Computed values

* Mg2CdZnO4 (P3m1): PET-OMat-S (machine-learned potential) Hill shear modulus 38.14 GPa, VRH Young's modulus 102.5 GPa, C11 158.4 GPa, C12 80.20 GPa, C13 83.83 GPa, C33 172.2 GPa